DFT results

## (C2H10N2)(Br2)Br2 (#12)
r2SCAN+rVV10 results
magnetic moment: 0.0 μ_B/atom

## BaSi2O2N2 (#36)
r2SCAN+rVV10 results
magnetic moment: 0.0 μ_B/atom

## Li6LuSb3 (R-3m)
r²SCAN results
magnetic moment: 0.0 μ_B/atom

## SnGeS2 (#26)
r²SCAN results
magnetic moment: 0.0 μ_B/atom

## LiCr2O4 (Imma)
r2SCAN+U results
magnetic moment: 0.0 μ_B/atom

## Ti8NbN (#63)
r²SCAN results
magnetic moment: 0.0 μ_B/atom

## MgV2Ga4 (#139)
PBE results
magnetic moment: 0.0 μ_B/atom

## Cu3PS4 (I-42m)
r²SCAN results
magnetic moment: 0.0 μ_B/atom

## chalcopyrite ZnGeAs2 (I-42d)
r²SCAN results
magnetic moment: 0.0 μ_B/atom

## orthorhombic Sb2Se3
PBE results
magnetic moment: 0.0 μ_B/atom

## Th3CoNi2Al3 (#189)
r²SCAN results
magnetic moment: 0.0 μ_B/atom

## Nb(BO3)(TeO3) (#143)
HSE06 results
magnetic moment: 0.0 μ_B/atom

## Ti2GeO6 (C2)
r²SCAN results
magnetic moment: 0.0 μ_B/atom

## CsLiLu2O4 (#166)
HSE06 results
magnetic moment: 0.0 μ_B/atom

## AsF3 (#198)
r2SCAN+D4 results
magnetic moment: 0.0 μ_B/atom

## LiCu3I4 (P-43m)
r2SCAN+rVV10 results
magnetic moment: 0.0 μ_B/atom